Within transition-state theory on r2SCAN+rVV10, the reaction WF5* + H2 → WHF4* + HF on TiN(111), with a full layer of O in the places of the next N, and H on one O in three, carrying the product of O-H* + WF6 → O-WF5* + HF (0.93 nm² cell, gas at 10 Pa) (remark: not checked against measurements) is found to have an Arrhenius Ea of the reaction from the adsorbed state at 250 °C of 1.75 eV, a lg(A/s⁻¹) for the forward reaction of the adsorbed reactant, T = 250 °C of 9.7, a log10 of the rate constant from the adsorbed state in s⁻¹ at 250 °C of -7.2, a log10 of the backward rate constant (s⁻¹) at 250 °C of 6.4 and a log10 of the reaction probability per surface collision at 250 °C of -19.4.
The reaction O-H* + ZnEt2 → O-ZnEt* + C2H6 (ZnEt2 = diethylzinc) at a full inhibitor layer of (dimethylamino)trimethylsilane (bound by SiMe3(NMe2) + H* → SiC3H9* + C2H7N; 2.5 per nm²) on a-HfO2 with a surface OH coverage of 6.7 per nm² (1.19 nm² cell) was studied in rev-vdW-DF2//r2SCAN+rVV10 (remark: not checked against measurements; one patch of a glass that a learned potential made), where its TS energy relative to separated reactants equals 0.26 eV, its barrier height measured from the adsorbed state equals 0.72 eV, its inhibitor-induced shift in transition-state energy (inhibited minus uninhibited surface, each at its best site) equals 0.44 eV, its reaction energy to the adsorbed products, relative to the separated reactants equals -1.57 eV and its reaction energy to the fully separated products, referenced to the separated reactants equals -1.38 eV.
Within transition-state theory on rev-vdW-DF2//r2SCAN+rVV10, tricarbonyl(trimethylenemethane)ruthenium adsorbed on a full inhibitor layer of isopropanol (bound by iPrOH → C3H7O* + ½ H2; 3.4 per nm²) on clean (111) surface of copper (1.48 nm² cell, gas at 10 Pa) (remark: not checked against measurements; with estimated vibrations) is found to have a base-10 logarithm of the equilibrium fractional coverage of the intact adsorbate at 250 °C, without reactions of -10.4.
The reaction HfI4 → HfI3* + I* at a full inhibitor layer of butanethiol (bound by BuSH → C4H9S* + ½ H2; 6.1 per nm²), less one molecule per cell, on clean (110) surface of tungsten (1.48 nm² cell, gas at 10 Pa) was studied in transition-state theory on rev-vdW-DF2//r2SCAN+rVV10 (remark: not checked against measurements; from a constrained structure, not a true saddle; the inhibitors move aside, over an unknown barrier; the reference layer relaxed to a lower form; the top may be a constrained point on the way into the layer; with estimated vibrations), where its Arrhenius Ea of the reaction from the adsorbed state at 250 °C equals 2.20 eV, its log10 of the rate constant from the adsorbed state in s⁻¹ at 250 °C equals -8.7, its log10 of the backward rate constant (s⁻¹) at 250 °C equals 1.0 and its log10 of the one-way (forward) rate per site in s⁻¹ at 250 °C, with no reverse reaction equals -18.8.
The reaction HfCp(NMe2)3 → Hf(C5H5)(NMe2)2* + NMe2* (HfCp(NMe2)3 = (cyclopentadienyl)tris(dimethylamido)hafnium) on Ru(0001), with a quarter layer of O in hcp hollows (2×2) (1.01 nm² cell) was studied in r2SCAN+rVV10 (remark: crowded by its periodic images), where its qB(reacting Ru, TS) from Bader charge analysis equals 0.27 e, its qB(reacting O, TS) from Bader charge analysis equals -1.11 e, its qB(reacting Hf, TS) from Bader charge analysis equals 2.32 e and its qB(reacting N, TS) from Bader charge analysis equals -1.12 e.
The reaction Ge-H* + MoOCl4 → Ge-Cl* + MoHOCl3 on Si0.5Ge0.5(100) with Si-OH and Ge-H on every dimer, zigzagging between the two sides of the row (1.22 nm² cell) was studied in r2SCAN+rVV10 (remark: one random arrangement of the alloy), where its Ge–Cl separation at the saddle point for the bond that forms equals 2.56 Å, its Mo–H separation at the saddle point for the bond that forms equals 1.86 Å, its dTS(Ge–H) of the bond cleaved in the reaction equals 1.70 Å and its lower bound on the magnitude of the imaginary vibrational frequency at the transition state equals 46 cm-1.
Within optB88-vdW//r2SCAN+rVV10, the reaction MoOCl4 → MoOCl3* + Cl* (opening one of the surface's Si-O bonds) on α-cristobalite SiO2(101) with 4.9 Cl per nm² (1.63 nm² cell) (remark: not checked against measurements) is found to have a reaction energy to the adsorbed products, relative to the separated reactants of 1.37 eV.
Within rev-vdW-DF2//r2SCAN+rVV10, the reaction N-H* + Ru(EtCp)2 → N-Ru(EtCp)* + EtCpH (Ru(EtCp)2 = bis(ethylcyclopentadienyl)ruthenium) at a full inhibitor layer of octylphosphonic acid (bound by OctPO3H2 + NH2* → PC8H18O3* + NH3; 4.3 per nm²), less one molecule per cell, on a-Si3N4 with an areal density of 4.3 per nm² for NH2 and 4.3 per nm² for NH (1.16 nm² cell) (remark: not checked against measurements; from a constrained structure, not a true saddle; its edge-sharing tetrahedra may be unusually reactive; one patch of a glass that a learned potential made; the reference layer relaxed to a lower form; the slab has a lower form) is found to have a TS energy relative to separated reactants of 6.49 eV, a barrier height measured from the adsorbed state of 7.04 eV and an inhibitor-induced shift in transition-state energy (inhibited minus uninhibited surface, each at its best site) of 4.87 eV.